First-principles data

tetragonal K2NiO2S2Sr2 (I4/mmm, #139) by DFT-r2SCAN => formation energy from the elements -1.67 eV per atom
rhombohedral Al7As3P3Sb (R3m, #160) by DFT-PBEsol => arithmetic mean of the Voigt and Reuss shear moduli 39.79 GPa, isotropic Young's modulus in the Voigt–Reuss–Hill (VRH) scheme 101.2 GPa, elastic constant C11 134.6 GPa, elastic constant C12 47.09 GPa, elastic constant C13 39.41 GPa, elastic constant C33 145.4 GPa
ScCo4Zn (F-43m) by r²SCAN+rVV10 => volume 12.7 Å³ per atom
orthorhombic Se4Sn3Zn (Amm2, #38) by PET-OMat-S (machine-learned potential) => arithmetic mean of the Voigt and Reuss shear moduli 11.71 GPa, isotropic Young's modulus in the Voigt–Reuss–Hill (VRH) scheme 30.73 GPa, Voigt-Reuss-Hill Poisson ratio ν_VRH 0.312, polycrystalline longitudinal elastic wave velocity vl 2.775 km/s, isotropic aggregate VS 1.452 km/s, ΘD (elastic) 160.1 K